When In$_{3}$Zr$_{2}$Sc (Cmmm) is calculated with r²SCAN, the Drude plasma frequency is 4.09 eV, the root-mean-square Fermi velocity is 5.25 ×10⁵ m/s, the λ × ρ$_{0}$ is 16.2 ×10⁻¹⁶ Ω m², the smallest principal plasma frequency is 3.37 eV, the ω$_{p}$,max is 4.46 eV and the ρλ product along the best axis is 14.0 ×10⁻¹⁶ Ω m². We ran r²SCAN on AgCu2TiS4 (I-42m) and found that its Drude plasma frequency is 1.57 eV, its root-mean-square Fermi velocity is 1.62 ×10⁵ m/s, its λ × ρ$_{0}$ is 35.0 ×10⁻¹⁶ Ω m², its smallest principal plasma frequency is 1.57 eV, its ω$_{p}$,max is 1.59 eV and its ρλ product along the best axis is 30.3 ×10⁻¹⁶ Ω m². We ran r²SCAN on Zr4PtCu (Cmmm) and found that its Drude plasma frequency is 3.52 eV, its root-mean-square Fermi velocity is 3.44 ×10⁵ m/s, its λ × ρ$_{0}$ is 15.9 ×10⁻¹⁶ Ω m², its smallest principal plasma frequency is 3.44 eV, its ω$_{p}$,max is 3.63 eV and its ρλ product along the best axis is 14.8 ×10⁻¹⁶ Ω m². We ran r²SCAN on Ir$_{6}$TiMg$_{5}$ (Immm) and found that its Drude plasma frequency is 5.62 eV, its root-mean-square Fermi velocity is 7.41 ×10⁵ m/s, its λ × ρ$_{0}$ is 12.2 ×10⁻¹⁶ Ω m², its smallest principal plasma frequency is 4.65 eV, its ω$_{p}$,max is 6.58 eV and its ρλ product along the best axis is 9.26 ×10⁻¹⁶ Ω m². We ran r²SCAN+rVV10 on NiCu$_{2}$Te$_{3}$ (P2$_{1}$/m) and found that its Drude plasma frequency is 3.60 eV, its root-mean-square Fermi velocity is 4.03 ×10⁵ m/s, its λ × ρ$_{0}$ is 16.6 ×10⁻¹⁶ Ω m², its smallest principal plasma frequency is 2.09 eV, its ω$_{p}$,max is 4.73 eV and its ρλ product along the best axis is 10.7 ×10⁻¹⁶ Ω m². We ran r²SCAN on PdBiCa$_{2}$O$_{6}$ (P2$_{1}$/c) and found that its Drude plasma frequency is 2.16 eV, its root-mean-square Fermi velocity is 3.17 ×10⁵ m/s, its λ × ρ$_{0}$ is 34.1 ×10⁻¹⁶ Ω m², its smallest principal plasma frequency is 1.94 eV, its ω$_{p}$,max is 2.27 eV and its ρλ product along the best axis is 30.8 ×10⁻¹⁶ Ω m². We ran r²SCAN on Ni$_{5}$MnTe (P4/mmm) and found that its Drude plasma frequency is 3.59 eV, its root-mean-square Fermi velocity is 3.45 ×10⁵ m/s, its λ × ρ$_{0}$ is 16.7 ×10⁻¹⁶ Ω m², its smallest principal plasma frequency is 3.57 eV, its ω$_{p}$,max is 3.62 eV and its ρλ product along the best axis is 15.8 ×10⁻¹⁶ Ω m². When TiV3Ge2C2 (P3m1) is calculated with r²SCAN, the Drude plasma frequency is 3.70 eV, the root-mean-square Fermi velocity is 3.76 ×10⁵ m/s, the λ × ρ$_{0}$ is 15.1 ×10⁻¹⁶ Ω m², the smallest principal plasma frequency is 2.59 eV, the ω$_{p}$,max is 4.14 eV and the ρλ product along the best axis is 12.0 ×10⁻¹⁶ Ω m². We ran r²SCAN on Pt$_{2}$Mg$_{4}$GeSi (P-6m2) and found that its Drude plasma frequency is 4.32 eV, its root-mean-square Fermi velocity is 7.95 ×10⁵ m/s, its λ × ρ$_{0}$ is 21.9 ×10⁻¹⁶ Ω m², its smallest principal plasma frequency is 2.20 eV, its ω$_{p}$,max is 5.06 eV and its ρλ product along the best axis is 16.3 ×10⁻¹⁶ Ω m². We ran r²SCAN on Ge14Si17P (Pm) and found that its Drude plasma frequency is 1.66 eV, its root-mean-square Fermi velocity is 4.65 ×10⁵ m/s, its λ × ρ$_{0}$ is 96.9 ×10⁻¹⁶ Ω m², its smallest principal plasma frequency is 0.61 eV, its ω$_{p}$,max is 2.42 eV and its ρλ product along the best axis is 58.0 ×10⁻¹⁶ Ω m². When Ag$_{4}$CaBa (P6/mmm) is calculated with r²SCAN, the Drude plasma frequency is 3.97 eV, the root-mean-square Fermi velocity is 7.34 ×10⁵ m/s, the λ × ρ$_{0}$ is 24.2 ×10⁻¹⁶ Ω m², the smallest principal plasma frequency is 2.93 eV, the ω$_{p}$,max is 4.40 eV and the ρλ product along the best axis is 20.0 ×10⁻¹⁶ Ω m². When Sc5CBi2Sb (P4/mmm) is calculated with r²SCAN, the Drude plasma frequency is 2.22 eV, the root-mean-square Fermi velocity is 2.50 ×10⁵ m/s, the λ × ρ$_{0}$ is 28.1 ×10⁻¹⁶ Ω m², the smallest principal plasma frequency is 1.71 eV, the ω$_{p}$,max is 2.43 eV and the ρλ product along the best axis is 23.8 ×10⁻¹⁶ Ω m².